When Ba2LaTaO6 (Fm-3m) is calculated with hybrid DFT (HSE06), the ΔHf is -3.17 eV/atom.
We ran DFT (r2SCAN) on PdNbS2 (P6_3/mmc) and found that its ΔHf is -0.92 eV/atom.
When Mn3Fe2Ti3O12 (P1) is calculated with r2SCAN+U, the ΔHf is -2.53 eV/atom.
When W2CoB2 (Immm) (no spin) is calculated with DFT (r2SCAN), the ΔHf is -0.42 eV/atom.
When ScIr3 (P6_3/mmc) is calculated with DFT (PBE), the ΔHf is -0.54 eV/atom.
We ran DFT (r2SCAN) on dolomite (CaMg(CO3)2) and found that its ΔHf is -2.33 eV/atom. In the lab, it shows a formation enthalpy of -2326.3 kJ/mol, or -2.411 eV/atom (dolomite, 298 K).
When K2PdSb2 (Cmcm) is calculated with DFT (r2SCAN), the ΔHf is -0.59 eV/atom.
We ran DFT (PBE) on CaGa2As2 (R-3m) and found that its ΔHf is -0.64 eV/atom.